First-principles data

Formula  Case  Theory  Remark  E_form from bulk monoclinic P21/c and free molecular H₂O at 0 K [meV per cation]
freestanding (010)-oriented monoclinic Hf₀.₅Zr₀.₅O₂ (P21/c) thin film with a thickness of 6 cation layers  Hf and Zr in alternate planes, with 3 H2O taken up on each face per 27 Å² cell  r2SCAN+rVV10  not checked against measurements  -165.3
a free-standing (001) film of 2 cation layers cut from monoclinic (P21/c) HfO2  with 2 H2O taken up on each face per 26 Å² cell  r2SCAN+rVV10  not checked against measurements  -38.2
freestanding (101)-oriented nonpolar Pbcn ZrO₂ thin film with a thickness of 8 cation layers  indexed on a 5.0 × 5.6 × 5.2 Å cell, with 3 H2O taken up on each face per 41 Å² cell  LDA on r2SCAN+rVV10 geometries  not checked against measurements; the Pbcn crystal isn't quite a minimum  43.4